At the r2SCAN meta-GGA level, MgZn3O4 (Cm) shows a mean atomic volume of 12 Å³ per atom.
At the PBE+D3(BJ) level, ZnSiN2 (R3m) (-0.8% biaxial strain in the (0001) plane) shows a strain energy per atom of 1.772 meV per atom and a mean biaxial stress (tension positive) of -3.260 GPa.
Experiment gives Fe0.5Ni0.5 (alloy, Fm-3m) an ordered moment of 2.6 μB (for Fe, neutron diffraction and magnetometry). According to DFT (PBEsol), NiFe (Pmmn) has a DOS near E_F (about ±0.4 eV) of 1.032 states/eV per atom, an electron spin polarization in an energy window around E_F of -35.58 % and a largest on-site spin moment of 2.516 μB.
At the optB88-vdW level, AlBNP (Cm) shows a mean atomic volume of 13 Å³ per atom.